Crystal & Symmetry & Case & Method & Remark & Defect formation energy [eV] \\
\hline
CoAuAgSn2 & P3m1 & neutral Au vacancy defect (Vac_Au), 30-atom supercell, referenced to the pure elements & r2SCAN & doubtful & 0.5 \\
CaNi4Al8 & C2/m & neutral Al vacancy defect (Vac_Al) (14-fold site), 26-atom supercell, referenced to the pure elements & LDA & doubtful: it includes the strain energy of another functional's geometry & 2.0 \\
ScIrCoB2 & I-4m2 & neutral B vacancy, 25-atom cell, from the pure elements & OFR2 & doubtful: it includes the strain energy of another functional's geometry & 2.5 \\
TiSn4Se10 & - & neutral Se vacancy defect (Vac_Se) (site 5 of 5) in a sheet, 30-atom supercell, referenced to the pure elements & vdW-DF3-opt1 & doubtful: it includes the strain energy of another functional's geometry & 0.9 \\
half-Heusler HfRuSb & - & neutral Hf-on-Sb antisite defect (Hf_Sb), 24-atom supercell, referenced to the pure elements & PBEsol & - & 0.3 \\
In6P2AsSb3 & Pm & neutral Sb-on-In antisite defect (Sb_In) (site 1 of 6), 24-atom supercell, referenced to the pure elements & PBEsol & - & 1.3 \\
ordered Ga0.625Al0.375P0.625As0.375 & P1 & neutral Ga vacancy defect (Vac_Ga) (site 2 of 5), 32-atom supercell, referenced to the pure elements & PBEsol & - & 2.5 \\
Tl2HgSiTe4 & I-42m & neutral Hg vacancy defect (Vac_Hg), 32-atom supercell, referenced to the pure elements & mBEEF & doubtful: it includes the strain energy of another functional's geometry & 1.8 \\
ordered PtS1.5Se0.5 & Pm & neutral Pt vacancy defect (Vac_Pt) (next to 5 S and 1 Se), 24-atom supercell, referenced to the pure elements & rev-vdW-DF2 & doubtful: the cell, or its vacuum, may be too small for this result & 3.1 \\
ordered Sn0.5Ge0.5S0.125Se0.875 & Pm & neutral Ge vacancy defect (Vac_Ge) (site 3 of 3), 32-atom supercell, referenced to the pure elements & HSE06 & doubtful: it includes the strain energy of another functional's geometry & 1.5 \\
Sc2Pt2In & P4/mbm & neutral Sc vacancy defect (Vac_Sc), 30-atom supercell, referenced to the pure elements & r²SCAN+D3(BJ)+SOC & doubtful: it includes the strain energy of another functional's geometry & 4.1 \\
CaAl2S2Se2 & Cccm & neutral S vacancy defect (Vac_S), 56-atom supercell, referenced to the pure elements & LDA & doubtful: it includes the strain energy of another functional's geometry & 3.6 \\
Sn2BiSb3Te8 & Cm & neutral Te vacancy defect (Vac_Te) (site 5 of 8), 42-atom supercell, referenced to the pure elements & r²SCAN+rVV10 & - & 1.7 \\
MgHf3N4 & Pm-3m & neutral Mg vacancy defect (Vac_Mg), 32-atom supercell, referenced to the pure elements & HSE06 & doubtful: it includes the strain energy of another functional's geometry & 1.6 \\
Sc4Ir2In & R-3m & neutral In vacancy, 49-atom cell, from the pure elements & r2SCAN & - & 1.5 \\
ScPt2Sn & P63/mmc & neutral interstitial O atom (O_i), 32-atom supercell, referenced to the pure elements & HSE06 & doubtful: it includes the strain energy of another functional's geometry & -1.4 \\